First-principles data

Crystal  Space group  Theory  Calculated min. direct gap [eV]  Density ρ [g cm⁻³]  Energy above the convex hull of competing phases [meV/atom]
monoclinic Hf3Ca2O8  C2/m, monoclinic  r2SCAN0  7.14  6.80  66